Formula & Space group & System & Theory & Remark & Result \\
\hline
free-standing 1T-SnS₂ monolayer with In at the Sn site & - & - & r2SCAN+rVV10 + spin-orbit coupling & the same atoms are lower as another defect; such values missed their lab check & transition level ε(+2/+1) measured from the VBM -0.61 eV; transition level ε(+2/+1) measured down from the CBM 2.56 eV; charge-state transition energy E(+2/+1) on the absolute vacuum scale -7.72 eV \\
alpha-AlF₃ & #167 & C_F center & DD-RSH-CAM & the host's gap may be too wide & transition level ε(+3/+2) measured from the VBM 6.65 eV; transition level ε(+3/+2) measured down from the CBM 8.86 eV; transition level ε(+2/+1) measured from the VBM 7.01 eV; transition level ε(+2/+1) measured down from the CBM 8.50 eV; transition level ε(+1/0) measured from the VBM 8.04 eV; transition level ε(+1/0) measured down from the CBM 7.48 eV \\
Cl on S's site in free-standing monolayer MoS2 (2H) under 2% biaxial tension & - & - & r2SCAN+rVV10 + spin-orbit coupling & such values missed their lab check & transition level ε(+1/0) measured from the VBM 0.83 eV; transition level ε(+1/0) measured down from the CBM 0.46 eV; charge-state transition energy E(+1/0) on the absolute vacuum scale -5.19 eV \\
Ti_ads on free-standing monolayer penta-PdSe₂ & - & - & rev-vdW-DF2 & such values missed their lab check & transition level ε(+1/0) measured from the VBM -0.06 eV; transition level ε(+1/0) measured down from the CBM 1.45 eV; charge-state transition energy E(+1/0) on the absolute vacuum scale -5.66 eV; transition level ε(0/-1) measured from the VBM 1.22 eV; transition level ε(0/-1) measured down from the CBM 0.17 eV; charge-state transition energy E(0/-1) on the absolute vacuum scale -4.38 eV \\
orthorhombic O₂Zr & #29 & Hf_Zr center & r2SCAN with HSE06 band edges & spin-orbit coupling matters here, and is left out; less sure for a partly filled d or f shell; the carriers may be the host's own; a charge may not be stable; the host's gap may be too narrow & transition level ε(+2/0) measured from the VBM 0.59 eV; transition level ε(+2/0) measured down from the CBM 4.91 eV \\
monoclinic HfO₂ & - & Hᵢ-N_O, 3-coordinate O site, mean O–Hf bond length 2.08 Å, spin-only moments 1 μB (charge +1) and 0 μB (charge 0) & DFT-r2SCAN & one charge is never the lowest (negative U); this method missed its lab check & transition level ε(+1/0) measured from the VBM 0.54 eV; transition level ε(+1/0) measured down from the CBM 4.05 eV \\
O_ads on free-standing monolayer puckered SnS & - & - & rev-vdW-DF2 & an unsure charge correction; its spin or shape changed in this method; such values missed their lab check & transition level ε(0/-2) measured from the VBM 1.16 eV; transition level ε(0/-2) measured down from the CBM 0.35 eV; charge-state transition energy E(0/-2) on the absolute vacuum scale -3.63 eV \\
wurtzite GaN & #186 & Mo_Ga center, lowest-energy configuration for each charge state & DFT-HSE06 & not checked against measurements & transition level ε(+2/+1) measured from the VBM 1.25 eV; pressure coefficient of the (+2/+1) charge transition level with respect to the valence band edge -5 meV/GPa; pressure coefficient of the (+2/+1) transition level relative to the conduction band, as depth below the CBM 43 meV/GPa \\